Calculated properties

DFT-r2SCAN predicts that LiMnZrS4 (Imma) has a formation energy of -1.43 eV/atom.